First-principles data

tetragonal BaLuSb (I4/mmm)
functional: r2SCAN+rVV10
magnetic moment: 0.29 μB/atom

rhombohedral Ta₂In₂C (R3̄m)
functional: r2SCAN
magnetic moment: 0.00 μB/atom

skutterudite rhodium triarsenide
functional: r2SCAN+rVV10
magnetic moment: 0.00 μB/atom

cubic Li₂PtGa (F4̄3m)
functional: PBE
magnetic moment: 0.00 μB/atom

Pd4Pb5 (R-3m)
functional: r2SCAN
magnetic moment: 0.00 μB/atom

trigonal PdAuSn₂ (P3̄m1)
functional: r2SCAN
magnetic moment: 0.00 μB/atom

rhombohedral SrUN₂ (R3̄m)
functional: r2SCAN
remark: the magnetic order is undecided
magnetic moment: 0.00 μB/atom

trigonal cesium hexafluoroaurate(V) (P3m1)
functional: r2SCAN
magnetic moment: 0.00 μB/atom

La2Ru (Pnnm)
functional: PBE
magnetic moment: 0.00 μB/atom

rhombohedral Ac₂BiI₂ (R3̄m)
functional: rev-vdW-DF2
magnetic moment: 0.00 μB/atom

tetragonal yttrium oxide chloride (P4/nmm)
functional: HSE06+D3
magnetic moment: 0.00 μB/atom

hexagonal LaAlSi₃O₉ (P6̄c2)
functional: r2SCAN
magnetic moment: 0.00 μB/atom

wurtzite zinc(II) oxide
functional: r2SCAN+rVV10
magnetic moment: 0.00 μB/atom
measured: ZnO (P63mc): saturation moment per atom 0.0045 μB (298 K, defect-induced, 480 nm sputtered oxygen-tuned film; thicker films diamagnetic, SQUID magnetometry)

Cu2Al2SeS3 (Pm)
functional: HSE06+D3
magnetic moment: 0.00 μB/atom

hexagonal potassium fluorogermanate (P6₃mc)
functional: r2SCAN
magnetic moment: 0.00 μB/atom

triclinic LiMo₆S₈ (P1)
functional: r2SCAN
magnetic moment: 0.00 μB/atom

BaAuBi (F-43m)
functional: r2SCAN
magnetic moment: 0.00 μB/atom

tetragonal BeAl₂Te₄ (I4̄)
functional: HSE06+D3
magnetic moment: 0.00 μB/atom

1T-Nb2CS2 (P-3m1)
functional: r2SCAN+D4
magnetic moment: 0.00 μB/atom

B2 caesium fluoride
functional: r2SCAN
magnetic moment: 0.00 μB/atom

monoclinic InAlS₃ (C2/m)
functional: HSE06
magnetic moment: 0.00 μB/atom

orthorhombic TmRhSb (Pnma)
functional: PBEsol
remark: 4f moments left out
magnetic moment: 0.00 μB/atom

Hg2InTaO6 (R-3)
functional: r2SCAN+rVV10
magnetic moment: 0.00 μB/atom

rhombohedral sodium bismuthate(V) (R3c)
functional: r2SCAN+U
magnetic moment: 0.00 μB/atom